| compound | symmetry | functional | energy of mixing from In2Ga3As4Sb and In2Al3As4Sb in the Imm2 structure [meV/atom] |
|---|---|---|---|
| In2AlGa2As4Sb | Cm | PBEsol | -1.824 |